Computed values

r2SCAN predicts that Ga2RhCoLa in P2_1/m has a calculated energy band gap of 0.00 eV. r²SCAN+rVV10 predicts that Bi2Ge2Te5 in R3m has a C11 of 71.4 GPa, a C12 of 22.4 GPa, a C13 of 16.6 GPa, a C33 of 40.5 GPa, a C44 of 13.2 GPa and a C14 of 3.7 GPa. r2SCAN predicts that NpP2ClO8 in C2/m has a cell volume per atom of 16.7 A^3/atom. r²SCAN+rVV10 predicts that Pb3P2S8 in P2_13 has a density of states effective mass for electrons of 5.3 mₑ, an electron effective density of states (Nc) at 300 K of 3e+20 cm^-3, a gap to the next-higher conduction band of 0.00 eV, a m_h of 4.6 mₑ, a m*_DOS,h of 8.3 mₑ and an effective density of states in the valence band at 300 K of 6e+20 cm^-3.